Computed values

Fe3Ta2S8 (Pbam) by r2SCAN => volume 19.3 Å³/atom
Pd6AuAs (C2/m) by r2SCAN => plasma frequency 4.56 eV, rms Fermi velocity 4.77 ×10⁵ m/s, resistivity times mean free path 12.4 ×10⁻¹⁶ Ω m², lowest plasma frequency 4.22 eV, highest plasma frequency 4.80 eV, resistivity times mean free path along best axis 11.0 ×10⁻¹⁶ Ω m²
Al2S3 (aluminum sulfide) (No. 141) by r2SCAN => distance to the next valence band 0.00 eV
Ag2CuSbTe4 (I-42m) by r2SCAN+rVV10 => mean Bader basin volume (Ag) 24.7 Å³, mean Bader basin volume (Cu) 17.0 Å³, mean Bader basin volume (Sb) 30.4 Å³, mean Bader basin volume (Te) 37.2 Å³
Ta2NbSe6 (No. 12) by r2SCAN+rVV10 => reflectance (450 nm) 23 %, reflectance (550 nm) 43 %, reflectance (633 nm) 45 %, reflectance (650 nm) 45 %
Ca2AgF6 (No. 136) by r2SCAN => nearest neighbours (Ag–F) 2.10 Å, nearest neighbours (Ca–F) 2.20 Å
Hf3IrSi3 (No. 12) by r2SCAN => mean interband ε2 from 800 to 2500 nm 32
Co2NiPt8 (No. 12) by r2SCAN => mean Bader basin volume (Co) 9.8 Å³, mean Bader basin volume (Ni) 10.1 Å³, mean Bader basin volume (Pt) 16.0 Å³
La2Ag6In (No. 164) by r2SCAN => absorption of a small sphere in water (400 to 700 nm) 29 μm²/μm³, absorption of a small sphere in water (700 to 1350 nm) 4.6 μm²/μm³
CaNb2O6 (P-31m) by r2SCAN => electron density of states mass 10 m_e, effective density of conduction states at 300 K 8.1e+20 per cm³, distance to the next conduction band 0.06 eV, hole mass 3.5 m_e, hole density of states mass 9.4 m_e, effective density of valence states at 300 K 7.2e+20 per cm³
YAg2GeSe4 (No. 8) by r2SCAN => reflectance (450 nm) 36 %, reflectance (550 nm) 31 %, reflectance (633 nm) 25 %, reflectance (650 nm) 24 %
In3Ga2Bi2 (No. 12) by r2SCAN+rVV10 => states at Fermi level with spin-orbit coupling 0.44 per eV per atom
FeBO3 (iron borate) (No. 62) by r2SCAN+U => electron mass (along c) 10 m_e, electron mass (along b) 20 m_e, electron mass (along a) 26 m_e
Ba2Ag3Zn (No. 69) by r2SCAN => colour CIELAB (L*) 83, colour CIELAB (a*) 0.00, colour CIELAB (b*) 2, colour CIELAB (C*) 2
BaPdSb2 (No. 63), Sb-121 Moessbauer spectrometry by r2SCAN+rVV10 => mean isomer shift against InSb -0.54 mm/s
Ac2UNpO8 (No. 2) by r2SCAN shifted to the HSE06 gap => refractive index at 589 nm (at 37° from b) 2.01, refractive index at 589 nm (at 39° from a) 2.24, refractive index at 589 nm (at 46° from c) 2.31
La4RuRh (No. 14), Ru-99 Moessbauer spectrometry by r2SCAN => isomer shift against Ru metal (Ru) 0.41 mm/s, quadrupole coupling (Ru) 0.19 mm/s, field gradient Vzz (Ru) 2.51 ×10²¹ V/m², field gradient's asymmetry (Ru) 0.41
Ba2AgSn (No. 225) by r2SCAN => bulk modulus 28 GPa
LiVF4 (No. 13) by r2SCAN+U => magnetic moment 0.33 μB/atom
Mg4CdSe5 (P3m1) by r2SCAN+rVV10 => electron mass (in the ab plane) 0.20 m_e, electron mass (along c) 2.0 m_e
HfZrCoIr (No. 216) by r2SCAN => elastic constant (C11) 273 GPa, elastic constant (C12) 129 GPa, elastic constant (C44) 75.0 GPa
ScInGeBr6 (No. 149) by r2SCAN+rVV10 => distance to the next valence band 1.14 eV
Ag2HgSiTe2Se2 (C2) by HSE06 => theoretical least direct gap 1.01 eV, theoretical band gap with spin-orbit coupling 0.86 eV, theoretical least direct gap with spin-orbit coupling 0.86 eV
In5Sn4Bi (P4/mmm) by r2SCAN => electrons per atom (filled shells, In 5s) 1.4, band centre from the Fermi level (filled shells, In 5s) -4.39 eV, electrons per atom (filled shells, In 5p) 1.6, band centre from the Fermi level (filled shells, In 5p) -4.07 eV, electrons per atom (filled shells, Sn 5s) 1.6, band centre from the Fermi level (filled shells, Sn 5s) -6.48 eV
Mg2InGa9 (No. 123) by r2SCAN => resistivity times mean free path along worst axis 10.1 ×10⁻¹⁶ Ω m²
ScGa3Al2 (Cmmm) by r2SCAN => interband ε2 (3 eV) 21, interband ε2 (5 eV) 6.4
Ag2Au3Zn7 (No. 10) by r2SCAN => volume 16.1 Å³/atom
NaTl3Cl6 (No. 14) by r2SCAN with spin–orbit coupling => valence spin splitting 0.00 meV, valence spin splitting coefficient α 0.00 eV Å, conduction spin splitting 0.00 meV, conduction spin splitting coefficient α 0.00 eV Å
AgIn2Sn (No. 123), Sn-119 Moessbauer spectrometry by r2SCAN => isomer shift against CaSnO3 or SnO2 (Sn) 2.92 mm/s, quadrupole splitting (Sn) -0.39 mm/s, field gradient Vzz (Sn) 4.75 ×10²¹ V/m², field gradient's asymmetry (Sn) 0.00
Dy4CrGa12 (No. 229) by r2SCAN => shear modulus 50.8 GPa, Young's modulus 126 GPa, Poisson ratio 0.24, density 8.07 g/cm³, hydrostatic bulk modulus 80.9 GPa, universal anisotropy index 0.01
LaPt4Si (Cmcm) by r2SCAN => electrons per atom (filled shells, Si 3p) 2.7, band centre from the Fermi level (filled shells, Si 3p) -5.42 eV
ScCuAuIn (No. 216) by r2SCAN => states at the Fermi level 0.37 per eV per atom